Calculated properties

trigonal Mo$_5$Nb$_4$ (space group P$\bar{3}$m1), point defect W$_\text{Nb}$ (next to 8 Mo and 6 Nb), 1 out of 16 | r²SCAN+SOC | density of states N(E) averaged over approximately E$_F$ ± 0.4 eV 0.529 states/eV per atom
hexagonal CaHPZn (space group P6$_3$mc), (11$\bar{2}$0) slab, 4.0 Å slab | DFT (PBEsol) | conduction band minimum below the vacuum level 2.63 eV
Bi2AlZr3Hf3 (space group P-62m, no. 189), neutral Al antisite on the Bi site, 27-atom supercell, referenced to the pure elements | hybrid DFT (HSE06) (remark: doubtful: it includes the strain energy of another functional's geometry) | formation energy E$_f$ 0.78 eV
perovskite GeO$_3$Zn (space group Pnma), (001) slab, 5.0 Å slab | DFT (PBEsol) | specific surface energy 1.16 J/m²
monoclinic Al$_3$Ti (space group C2/m), point defect Sc$_\text{Ti}$, 1 out of 9 | MS-B86bl (remark: doubtful: it includes the strain energy of another functional's geometry) | ΔE$_{sub}$ 0.44 eV
tetragonal Ca$_2$Pd$_2$Sr (space group P4/mbm) | DFT (r2SCAN) | lattice parameter along the a axis 7.967 Å | c-axis length 4.220 Å
BaYPt2 (space group P4/mmm), (110) surface, 10.1 Å film | MS-PBEl | vacuum work function 2.37 eV
Ag3VTe4 (space group P-43m), Na substituting for Ag, 1 in 12 | DFT (r2SCAN) | average bond length at the dopant site (4 nearest neighbors) 2.942 Å | per-atom volume change ΔV/V$_0$ 3.675 %
BaTiO3 (space group P21/m), Cs substituting for Ba, 1 in 6 | DFT (PBEsol) | total magnetic moment per cell 1 μ_B | largest single-site spin moment (m$_{max}$) 0.340 μ_B
CaF2-type Al$_2$Pt | DFT (PBEsol) | density of states N(E) averaged over approximately E$_F$ ± 0.4 eV 0.394 states/eV per atom
triclinic NaP$_2$S$_6$Y (space group P$\bar{1}$), point defect V$_\text{P}^{0}$ (site 1 of 2), 40 atoms/cell | r²SCAN50 | theoretical largest energy gap near the Fermi level 4.047 eV | theoretical HOMO-LUMO energy gap ΔE$_{HL}$ 4.047 eV | total magnetic moment per cell 1 μ_B | largest single-site spin moment (m$_{max}$) 0.266 μ_B
tetragonal FrHgLiSe$_2$ (space group I$\bar{4}$m2), (100) slab, 8.8 Å slab | hybrid DFT (HSE06) | theoretical band-gap energy 2.26 eV
hexagonal AuRbTe (space group P6$_3$/mmc), point defect Sb$_\text{Te}$, 1 out of 8 | DFT (PBEsol) (remark: doubtful) | total magnetic moment per cell 0.327 μ_B | largest single-site spin moment (m$_{max}$) 0.031 μ_B
La2NiRuO6 (space group P21/c), (010) surface, 8.5 Å film | DFT (r2SCAN) | conduction band minimum below the vacuum level 3.99 eV
hexagonal CCrGaTa (space group P$\bar{6}$m2) | GAM | density of states N(E) averaged over approximately E$_F$ ± 0.4 eV 0.493 states/eV per atom | near-E$_F$ spin polarization 24.27 % | largest single-site spin moment (m$_{max}$) 1.938 μ_B
cubic CuNb$_{12}$Pb$_3$ (space group Fm$\bar{3}$) | DFT (r2SCAN) | theoretical band-gap energy 0.00 eV